DFT results

compound  symmetry  system  functional  remark  electron effective mass m* [m_0]
ordered Hf₀.₈Zr₀.₂S₁.₂Se₀.₈  P3m1  under 0.5 GPa pressure  HSE06+D3  -  0.62
strontium copper oxide (SrCu₂O₂)  I4₁/amd  biaxially strained by -2% in the (100) plane  HLE16  -  0.82
SrMg2Sb2O8  P-3  -  AM05  -  0.48
Mg₂CdS₂Te  Cmc2₁  biaxially strained by +3% in the (001) plane  r2SCAN meta-GGA  -  0.22
GeCl₂F₃I  Cmce  -  DFT-LDA  doubtful  0.87
C₂N₂S₂Se  Pnma  biaxially strained by +1.2% in the (001) plane  HISS  -  0.78
SbP₃Se₆  P2₁/m  -  r²SCAN+D3(BJ)  -  0.25
C₁₂H₁₂S₄  P2₁/c  under 4 GPa pressure  TASK  -  4.57
Au₂SiSe₃  Cc  -  DFT (PBEsol)  doubtful  0.43
K2CdSiTe4  Fmm2  -  DFT (PBEsol)  -  0.42
AgAlGeS₄  I4̄  -2% axial strain in the [001] direction  DFT (PBEsol)  -  0.34
NaAlSiSe₄  I4̄  in the NaAlSiS₄ lattice  HSE06 hybrid DFT  doubtful  0.43
C₂₆H₁₂S₈  P1̄  -  vdW-DF  doubtful  3.14
RbPH  P1  -  AM05  -  0.54
InAlPAs  P3m1  -  SCAN  -  0.11
C6H18Cr2N12  R-3  +0.8% uniaxial strain along [1-100]  r²SCAN+rVV10  -  3.80